DFT results

Sc2InN (0 0 1) surface in Cmcm, 6.7 Å thin film
functional: r2SCAN meta-GGA
density of states N(E) averaged over approximately EF ± 0.2 eV: 0.550 states/eV per atom

Sn2Ge6Se7Te in Cm, In substituting for Ge (site 1 of 5), 1 in 12
functional: r2SCAN+rVV10
lattice constant a: 9.332 Å
unit cell dimension b: 7.791 Å
unit cell dimension c: 12.09 Å
mean dopant–neighbour distance over the 3 closest atoms: 2.764 Å
relative variation of the volume per atom: 0.368 %

CsCoF3 (11-20) surface in P6_3/mmc, 12.5 Å thin film
functional: r2SCAN meta-GGA
remark: doubtful: the cell isn't fully relaxed
electron affinity χ: 3.30 eV

NiS6F2 in C2/m, 2D sheet, 1-layer
functional: PBEsol+DMFT
remark: not the ground state
long-time d-shell moment in the paramagnet (maximum over sites): 1.896 μB
largest instantaneous d-shell magnetic moment: 1.931 μB

CuI2Br in P21/m, (001) surface, 10.3 Å film
functional: PBEsol+D3
computed band gap: 0.00 eV

Mg4Cu3Ge in C2/m
functional: r2SCAN meta-GGA
lattice constant a: 7.719 Å
unit cell dimension b: 4.464 Å
unit cell dimension c: 7.837 Å
volumetric mass density: 4.691 g/cm³
average nearest-neighbor distance: 2.670 Å
average distance from Cu to its 8 nearest neighbors: 2.736 Å

Hf2CrIn in P4/mmm, (110) surface, 6.9 Å film
functional: r2SCAN meta-GGA
remark: doubtful: the cells may be in different spin or electronic states, so their differences needn't come from the stated change
surface formation energy: 1.58 J/m²

Ca3Zn in Pnma
functional: r2SCAN meta-GGA
density of states N(E) averaged over approximately EF ± 0.4 eV: 0.975 states/eV per atom

Hf2ZrNbS8 in P-3m1, substitutional selenium on the sulfur site (site 1 of 4), 1-in-24 replacement
functional: rVV10
density of states N(E) averaged over approximately EF ± 0.4 eV: 0.249 states/eV per atom

La2CrAl3 (10-10) surface in P6_3/mmc, 14.8 Å thin film
functional: HSE06 hybrid DFT
E_vac − EF: 2.87 eV

Ge in I4/mmm
functional: r2SCAN meta-GGA
lattice constant a: 6.943 Å
unit cell dimension c: 4.011 Å
volumetric mass density: 4.990 g/cm³
average nearest-neighbor distance: 2.446 Å
average distance from Ge to its 4 nearest neighbors: 2.464 Å
measured: Ge (diamond cubic, Fd-3m): density 5.323 g/cm³ (293 K)

Hf3MoRu2 in P4/mmm
functional: GGA-PBEsol
computed band gap: 0.00 eV

Sc5RhAu4 in P4/mmm, neutral Sc-on-Au antisite (8-fold site), 40-atom cell
functional: r2SCAN meta-GGA
density of states N(E) averaged over approximately EF ± 0.4 eV: 0.720 states/eV per atom

PdNi2Ge4 in R-3m, neutral germanium vacancy defect (6-fold site), supercell size: 28 atoms
functional: rev-vdW-DF2
density of states N(E) averaged over approximately EF ± 0.4 eV: 0.382 states/eV per atom

CoPt3 in P4/mmm, (110) surface, 7.7 Å film
functional: PBEsol+DMFT
computed band gap: 0.00 eV

HfNbCN (11-20) surface in P3m1, 7.8 Å thin film
functional: DFT-LDA
density of states N(E) averaged over approximately EF ± 0.2 eV: 0.558 states/eV per atom